First-principles data

Q: What does LDA give for Cd3Hg3Be5ZnS12 (P31m) (remark: doubtful: it includes the strain energy of another functional's geometry)?
A: The energy of mixing from CdHgZn2S4 and CdHgBe2S4 in the P3m1 structure is -1.461 meV/atom.